Q: What does rev-vdW-DF2//r2SCAN+rVV10 give for the reaction AsH3(g) + H* → AsH2* + H2(g) (exchange with a surface group; the two bonds swap partners) at a surface Si atom that is rebonded to a step on stepped Si(001)-2x1:H surface, SB steps, rebonded edge structure (4.73 nm² surface cell) (remark: not checked against measurements)?
A: The adsorption energy before reaction (negative if bound) is -0.24 eV, the reaction energy (from the separated reactants to the separated products) is -0.43 eV, the reaction energy (from the separated reactants to the adsorbed products, before desorption) is -0.48 eV and the desorption energy of the gaseous product is 0.04 eV.

Task: estimate the LAK on r2SCAN geometries result for an O atom (bonded to 1 In and 3 Ga; to 1 In and 2 Ga without the defect; 2.43 Å from the defect) at an O vacancy holding one H (charge +1; as H on metal; the missing O was bonded to 3 Ga; nearest metals Ga at 1.8 Å, Ga at 2.0 Å, Ga at 2.2 Å, Ga at 3.1 Å and Zn at 3.1 Å) in non-crystalline In–Ga–Zn oxide with [In]:[Ga]:[Zn] = 1:4:1 (remark: such values missed their lab check; a learned potential made the glass).
Answer: quadrupole coupling C_Q of ¹⁷O 2.64 MHz

Task: estimate the r2SCAN + T-matrix and Boltzmann transport result for a substitutional carbon impurity at the nitrogen site in cubic BN (q = -1, no scattering by free electrons or holes) (remark: this method missed its lab check on dopants that give free carriers; the defect's scattering is probably a little low).
Answer: threshold defect concentration (lowering the lattice thermal conductivity at 300 K by 10%) 6.5e+20 cm⁻³

Task: estimate the r2SCAN+rVV10 result for AlN (wurtzite), Mg content 16.7% and Ta content 8.33% of cation sites ((0001) film, biaxial strain ε = +2%, one quasi-random cation arrangement in an Al36Mg8Ta4N48 cell).
Answer: effective coordination number of Al 3.9, mean bond length of Al 1.910 Å, effective coordination number of Mg 3.9, mean bond length of Mg 2.070 Å, effective coordination number of Ta 3.9 and mean bond length of Ta 1.954 Å

Q: What does HSE06 + Boltzmann transport with a constant mean free path give for intermetallic MoZn7 (space group Fm-3m) (r2SCAN lattice parameters and atomic positions) (remark: the same calculation in r2SCAN missed its lab check)?
A: The ordinary weak-field Hall coefficient at 295 K (negative if electron-like) is -2.57 ×10⁻¹⁰ m³/C.

Task: estimate the r2SCAN + Boltzmann transport with a constant mean free path result for the lanthanum osmium antimonide LaOs4Sb12 (space group Im-3) (r2SCAN lattice parameters and atomic positions) (remark: this method missed its lab check).
Answer: ordinary weak-field Hall coefficient at 295 K (negative if electron-like) 20.9 ×10⁻¹⁰ m³/C

Q: What does B3LYP-D4/C-PCM give for the first transition state in the aqueous cleavage of the Si-Cl bond of Si(SiH3)3-Cl (a cluster model of silicon after a halogen's etch) by water (helped by HF) (3 further explicit waters, etchant at 1 mol/L, associative path; at this point: Si-O forms) (remark: the vibrations don't confirm a saddle)?
A: The Si-Cl distance (bond to the leaving group) is 2.229 Å, the magnitude of the imaginary frequency is 24 cm-1, the Si-O distance (forming bond) is 2.497 Å and the angle between the forming bond and the bond to the leaving group is 178 degrees.

Q: What does HSE06 give for a substitutional cadmium impurity at the silicon site in zinc-blende SiGe (ordered alloy, ground-state structure in each charge state) (remark: the spin is unsure; not checked against measurements)?
A: The change in formation energy at a hydrostatic volume change of -1.5% (charge 0) is 96 meV, the change in formation energy at a hydrostatic volume change of +1.5% (charge 0) is -95 meV, the change in formation energy at -2% biaxial strain in the (001) plane in the most favourable orientation (charge 0) is 21 meV, the change in formation energy at +2% biaxial strain in the (001) plane in the most favourable orientation (charge 0) is -242 meV, the change in formation energy at -1% strain under uniaxial stress along [110] in the most favourable orientation (charge 0) is 7 meV and the change in formation energy at +1% strain under uniaxial stress along [110] in the most favourable orientation (charge 0) is -91 meV.

Task: estimate the rev-vdW-DF2 result for the surface reaction Ni(TMEDA)Cl2(ads) + AlCl2(ads) → Ni(TMEDA)Cl(ads) + AlCl3(ads) on NiAl(110) with Al/Ni termination (tmeda: tetramethylethylenediamine) (remark: this method puts whole depositions too far uphill).
Answer: reaction energy (each species adsorbed separately) -1.22 eV

Q: What does PBE0-D3(BJ)//ωB97X-D3(BJ) give for the gas-phase dissociative ionization e⁻ + Ti(NEtMe)4 → Ti(NEtMe)3 + NEtMe⁺ (rearranged) + 2 e⁻ (remark: not checked against measurements)?
A: The thermochemical threshold energy at 0 K is 8.53 eV.

Task: estimate the RPBE on rescaled PBEsol geometries result for the (113) facet of nickel silicide NiSi2 (fluorite-type, no reconstruction, stepped surface with (111) terraces ending in a full Si-Ni-Si layer, edge termination ranked second in stability by PBEsol at the midpoint of the chemical potential range, minimum coordination number 5 (on Si), 1 extra Si atom per period with respect to the crystal and its terraces) (remark: not checked against measurements).
Answer: surface energy (chemical potentials midway between the pure elements' limits) 1.4 J/m²

Q: What does optB88-vdW on rev-vdW-DF2 geometries give for an ordered monolayer of the carboxylic acid C7H6O2 (R-COOH → RCOO* + H*, R = phenyl, H* on a surface anion) on bare anatase TiO2(101) (3.45 molecules per nm², 2 per cell) (remark: this kind of calculation missed its lab check; such changes were mostly too negative)?
A: The change in work function on coating (the step in the vacuum level, with no band bending) is -1.54 eV.

Task: estimate the r2SCAN+rVV10 result for cation–anion codoped Pca2₁ HfO2 (Sc on 12.5% of cation sites, F on 6.25% of anion sites) (zero pressure, one Hf28Sc4O60F4 SQS).
Answer: effective coordination number of Sc 6.9, mean bond length of Sc 2.147 Å, effective coordination number of Hf 6.7, mean bond length of Hf 2.128 Å, effective coordination number of O 3.4 and mean bond length of O 2.125 Å

Task: estimate the r²SCAN result for F on C's site in C (space group Fd-3m) (net spin 2 μB at charge -1 and 1 μB at charge -2) (remark: one charge would lose its carrier to a band; such values missed their lab check).
Answer: relaxation energy (charge -1, from the geometry of charge -2) 0.09 eV, Huang Rhys factor (charge -1, from the geometry of charge -2) 1.6, effective phonon energy (charge -1, along the -1/-2 configuration coordinate) 58 meV, relaxation energy (charge -2, from the geometry of charge -1) 0.09 eV, Huang Rhys factor (charge -2, from the geometry of charge -1) 1.4 and effective phonon energy (charge -2, along the -1/-2 configuration coordinate) 62 meV

Q: What does r2SCAN+rVV10//rev-vdW-DF2 give for the reaction SiClCH3* → CH3* + SiCl* on Si-terminated tetragonal WSi2(112) (remark: not checked against measurements)?
A: The reaction energy (each species adsorbed separately) is -0.15 eV.

Q: What does r2SCAN + Boltzmann transport with a constant mean free path give for the zirconium vanadium phosphide ZrVP (space group Pnma) (r2SCAN-optimized geometry with lattice parameters b < a < c) (remark: this method missed its lab check; the mean Hall coefficient's sign depends on the scattering that is assumed; the bands' parts of the mean Hall coefficient nearly cancel, so unequal scattering could change even its sign)?
A: The ordinary weak-field Hall coefficient at 295 K (negative if electron-like) (field along a) is 2.85 ×10⁻¹⁰ m³/C, the ordinary weak-field Hall coefficient at 295 K (negative if electron-like) (field along b) is 2.50 ×10⁻¹⁰ m³/C, the ordinary weak-field Hall coefficient at 295 K (negative if electron-like) (field along c) is -5.08 ×10⁻¹⁰ m³/C and the ordinary weak-field Hall coefficient at 295 K (negative if electron-like) (averaged over directions) is 0.089 ×10⁻¹⁰ m³/C.

Q: What does harmonic transition-state theory on RPBE//rev-vdW-DF2 give for the reaction of adsorbed TaBr5 with adsorbed H to form adsorbed TaBr4 and adsorbed HBr on the Al-terminated (110) facet of Al3Ta (remark: close to its periodic image, so may depend on the cell's size; probably too high; only an estimate, as no saddle converged)?
A: The log10 of the forward rate constant in s⁻¹ (200 °C, per site at unit coverages) is 10.0, the log10 of the forward rate constant in s⁻¹ (300 °C, per site at unit coverages) is 10.8, the log10 of the forward rate constant in s⁻¹ (400 °C, per site at unit coverages) is 11.4 and the log10 of the backward rate constant in s⁻¹ (300 °C, per site at unit coverages) is 10.3.

Q: What does PBEsol give for phosphorus on Al sites in the Al3Sc(111) / Ta-terminated WC-type TaN(0001) coincidence interface (one impurity atom per 0.87 nm², near-coincidence match of 1:4 surface cells, in-plane rotation 0°, misfit accommodated by straining TaN -1.6% and -1.6%) (remark: the same calculation in r2SCAN missed its lab check; an idealized interface, with no sites tried inside the TaN; the conductor would break within itself first)?
A: The Rice-Wang change in the work of separation per solute atom (negative if embrittling) (solute on the TaN fracture surface) is -0.93 eV.

Q: What does PBE0-D3(BJ)/SMD//B3LYP-D4 with no outer waters and a literature proton hydration energy give for the dissociation of HS2O3⁻ into H⁺ and S2O3²⁻ in water (ligand, in any protonation state: thiosulfate) (remark: the same calculation in ωB97M-V/SMD missed its lab check; the method's mean absolute error on like measurements is 3.8 log units)?
A: The pKa at 25 °C is 10.7.

Q: What does r2SCAN+rVV10 give for anatase TiO2 with 1 Ga for Ti and 1 Cl for O in 8 formula units (lowest arrangement found, stress-free, space group P1) (remark: not checked against measurements)?
A: The share of O in the valence band edge is 0.68, the share of Cl in the valence band edge is 0.27 and the share of Ti in the conduction band edge is 0.96.

Q: What does transition-state theory with Eckart tunneling on ωB97M-V//ωB97X-D3(BJ) give for the gas-phase oxidative addition WCp2 + SiH4 → WH(SiH3)Cp2 (remark: this method missed its lab check on rates; spin-contaminated; needs a change of spin, so may be far slower; may be far slower at low pressure; strong spin-orbit coupling is left out)?
A: The log10 of the reaction probability per collision (100 °C, singlet path, high-pressure limit) is -8.4, the log10 of the reaction probability per collision (200 °C, singlet path, high-pressure limit) is -7.5, the log10 of the reaction probability per collision (300 °C, singlet path, high-pressure limit) is -6.8 and the log10 of the reaction probability per collision (400 °C, singlet path, high-pressure limit) is -6.3.

Q: What does r²SCAN give for V_O near the a-HfO2/a-InGaZn4O7 interface (1.0 Å into the amorphous HfO2 from interface 1, total charge +1, reaction: H in the O vacancy → the vacancy + H on a nearby anion) (remark: one path at one site in one model; only H's modes are counted; not checked against measurements)?
A: The zero-point correction to the forward barrier (with hydrogen) is -0.070 eV, the zero-point correction to the forward barrier (with deuterium) is -0.050 eV, the zero-point correction to the reverse barrier (with hydrogen) is -0.120 eV, the zero-point correction to the reverse barrier (with deuterium) is -0.085 eV, the zero-point correction to the reaction energy (with hydrogen) is 0.050 eV and the zero-point correction to the reaction energy (with deuterium) is 0.035 eV.

Task: estimate the PBEsol on HSE06 geometries result for the mean line of the regular Si atoms inside the Si0.75Ge0.25 in a stack of nitrided SiO2 on Si0.75Ge0.25(110) strained to Si (remark: one small model of the interface; the frozen core made Si's shifts 12% too large in test molecules).
Answer: standard deviation over atoms of the initial-state Si 2p shift 0.05 eV

Task: estimate the HSE06 on r2SCAN geometries result for a Ga atom (bonded to 4 O at 1.82 to 1.88 Å) (the lower in coupling of 2 such) in InGaZnO4 (amorphous, quench rate = 3 K/ps) (defect-free, melt-quenched sample 8) (remark: such values missed their lab check; a learned potential made the glass).
Answer: quadrupole coupling C_Q of ⁷¹Ga -16.1 MHz